Computed values

the sublimation 1/2 Ga2(C6H12NO)2(Me)4(s) → GaC8H18NO(g) (C6H12NO has SMILES CC([O-])=NC(C)(C)C) (molecular crystal, space group P-1, hypothetical packing copied from the Al analogue) was studied in rev-vdW-DF2 (remark: this method missed its lab check on differences between like compounds; probably too high, as the crystal has no thermal expansion or disorder; a free molecule has an imaginary mode), where its entropy change on sublimation at 298 K and 1 bar equals 206 J/(mol K). Within rev-vdW-DF2, the sublimation 1/3 Al3(NMe2)3H6(s) → AlC2H8N(g) (P21/c phase, molecular solid, 4 formula units in each primitive cell) (remark: this method missed its lab check on differences between like compounds; probably too high, as the crystal has no thermal expansion or disorder) is found to have an entropy change on sublimation at 298 K and 1 bar of 191 J/(mol K). solid C4H11ClGe (SMILES [CH3][Ge]([CH3])([CH3])[CH2]Cl) (molecular crystal, space group Pna21, 4 formula units per primitive cell, hypothetical packing copied from the Si analogue) was studied in rev-vdW-DF2 (remark: this method missed its lab check on differences between like compounds; probably too high, as the crystal has no thermal expansion or disorder), where its entropy change on sublimation at 298 K and 1 bar equals 183 J/(mol K). Within rev-vdW-DF2, the sublimation 1/2 Cu2(C7H12N3)2(s) → CuC7H12N3(g) (C7H12N3 has SMILES C1CN=C2[N-]CCCN2C1) (P21/c phase, molecular solid, 2 formula units in each primitive cell) (remark: this method missed its lab check on differences between like compounds; probably too high, as the crystal has no thermal expansion or disorder; a very soft mode may overstate the entropy and pressure) is found to have an entropy change on sublimation at 298 K and 1 bar of 219 J/(mol K). solid Mo(C5H4tBu)2Br2 (crystalline molecular solid of P21212 symmetry, 2 formula units per primitive unit cell) was studied in rev-vdW-DF2 (remark: this method missed its lab check on differences between like compounds; probably too high, as the crystal has no thermal expansion or disorder), where its entropy change on sublimation at 298 K and 1 bar equals 221 J/(mol K). Within rev-vdW-DF2, the solid form of W(C2HF6P)(CO)5 containing the C2HF6P moiety (SMILES FC(F)(F)PC(F)(F)F) (P-1 phase, molecular solid, 2 formula units in each primitive cell) (remark: this method missed its lab check on differences between like compounds; probably too high, as the crystal has no thermal expansion or disorder; a very soft mode may overstate the entropy and pressure) is found to have an entropy change on sublimation at 298 K and 1 bar of 249 J/(mol K). Within rev-vdW-DF2, 1/2 Ga2Br6(s) → GaBr3(g) (P21/c phase, molecular solid, 2 formula units in each primitive cell) (remark: this method missed its lab check on differences between like compounds; probably too high, as the crystal has no thermal expansion or disorder; a very soft mode may overstate the entropy and pressure) is found to have an entropy change on sublimation at 298 K and 1 bar of 175 J/(mol K). the sublimation Al2(C4H7O3)2(Me)4(s) → Al2(C4H7O3)2(Me)4(g) (C4H7O3 has SMILES COC(=O)C(C)[O-]) (hypothetical molecular crystal isostructural with its gallium counterpart, space group P21/c, 2 formula units per primitive cell) was studied in rev-vdW-DF2 (remark: this method missed its lab check on differences between like compounds; probably too high, as the crystal has no thermal expansion or disorder), where its entropy change on sublimation at 298 K and 1 bar equals 277 J/(mol K). solid TiBr4 (molecular crystal, space group Pa-3, 8 formula units per primitive cell) was studied in rev-vdW-DF2 (remark: this method missed its lab check on differences between like compounds; probably too high, as the crystal has no thermal expansion or disorder), where its entropy change on sublimation at 298 K and 1 bar equals 161 J/(mol K). Within rev-vdW-DF2, solid Ga(C3H9As)I3 (C3H9As has SMILES C[As](C)C) (molecular crystal, space group P-1) (remark: this method missed its lab check on differences between like compounds; probably too high, as the crystal has no thermal expansion or disorder) is found to have an entropy change on sublimation at 298 K and 1 bar of 210 J/(mol K). Within rev-vdW-DF2, Al(NH3)Cl3(cr) (molecular crystal, space group 61 (Pbca), unit cell of 8 formula units) (remark: this method missed its lab check on differences between like compounds; probably too high, as the crystal has no thermal expansion or disorder) is found to have an entropy change on sublimation at 298 K and 1 bar of 184 J/(mol K). Within rev-vdW-DF2, solid Ga(C4H10O)Cl3 (C4H10O has SMILES CCOCC) (molecular crystal, space group P21/c, 4 formula units per primitive cell, hypothetical packing copied from the Al analogue) (remark: this method missed its lab check on differences between like compounds; probably too high, as the crystal has no thermal expansion or disorder) is found to have an entropy change on sublimation at 298 K and 1 bar of 201 J/(mol K).